First-principles data

1. PdPtAuZn (I4/mmm): LDA (remark: doubtful: it includes the strain energy of another functional's geometry) energy of mixing ΔE_mix (reference states: Pd₂AuZn and Pt₂AuZn, both in space group P4/mmm) -4.914 meV/atom